We ran HSE06@PBE on a 2D form of Bi2Se2Te (two layers, turned 180°, Se over Se) and found that its conduction band minimum below the vacuum level is 4.55 eV.